Computed values

Na$_{2}$HfTe$_{3}$ (space group C2/m)
functional: r2SCAN+rVV10
magnetic moment: 0.00 μ_B/atom

Ir$_{2}$ZnAl (space group Fm-3m)
functional: r²SCAN
atomic volume: 13.4 Å^3/atom

Na$_{2}$HfO$_{3}$ (space group C2/m)
functional: HSE
computed minimum direct band gap: 6.38 eV

Ti$_{3}$W$_{4}$C$_{7}$ (space group R-3m), isolated Cu impurity
functional: r²SCAN
dissolution energy of copper: 3.76 eV
solution energy of Cu referenced to its chemical potential at saturation: 3.76 eV
ΔV$_{rel}$(Cu): 0.0 Å3
heat of solution at saturation minus that from the element: 0.00 eV

LiTa$_{6}$Nb$_{12}$C$_{15}$S$_{6}$ (space group P31m)
functional: r²SCAN
formation energy from the elements: -0.82 eV/atom

CsCl-type IrAl
functional: r2SCAN, from the Fermi surface
mean free-carrier plasma frequency ω$_{pl}$: 4.38 eV

Sc$_{9}$Al$_{4}$N$_{6}$ (space group Cmcm)
functional: r²SCAN
magnetic moment: 0.00 μ_B/atom

ErAl$_{3}$Ge$_{3}$ (10-11) (space group R-3)
functional: r²SCAN
surface energy σ: 0.86 J m-2

Y$_{3}$Th$_{2}$Sn$_{3}$ (0001) (space group P6$_{3}$/mcm)
functional: r²SCAN
remark: on (0001), next to Th
activation barrier E$_{a}$ for dissociative adsorption of CH$_{4}$(g) calculated with the r2SCAN functional: 0.74 eV
r2SCAN activation energy for dissociation of adsorbed CH$_{4}$: 0.87 eV
r2SCAN transition-state energy for CH$_{4}$ dissociation: 0.74 eV

La$_{2}$IrGe$_{3}$ (space group Fmmm)
functional: r2SCAN+rVV10
atomic volume: 22.7 Å^3/atom

MgBeHfO$_{4}$ (space group Pnma)
functional: r²SCAN
atomic volume: 10.7 Å^3/atom

KNaBaCu$_{4}$O$_{8}$ (space group P2$_{1}$/m)
functional: r2SCAN+U
atomic volume: 15.1 Å^3/atom

Ba$_{2}$La$_{2}$As$_{3}$ (space group R-3m)
functional: r2SCAN+rVV10
remark: the magnetic order is undecided
maximum local moment m$_{max}$: 0.05 Bohr magnetons
magnetisation μ$_{0M}$: 0.04 T
magnitude of the spin polarisation of the Fermi-level density of states: 20 %

ordered MgIn$_{0.2}$Al$_{1.8}$Te$_{4}$ (space group I-4)
functional: the study of doping limits (r2SCAN+rVV10, against HSE06's band edges)
E$_{C}$ − E$_{F}$ at the n-type doping limit: 0.86 eV
p-type doping limit relative to the valence band maximum: 0.93 eV
lower of the n-type and p-type doping limits: 0.86 eV

ZrTa$_{2}$C$_{3}$ (space group P-3m1)
functional: r²SCAN
magnetic moment: 0.00 μ_B/atom

(NH$_{4}$)$_{2}$C$_{2}$O$_{4}$·H$_{2}$O (space group P2$_{1}$2$_{1}$2)
functional: r2SCAN+rVV10
E$_{ST}$(h⁺): 1.38 eV
hole polaron level depth (ε$_{pol}$ − E$_{VBM}$): 3.42 eV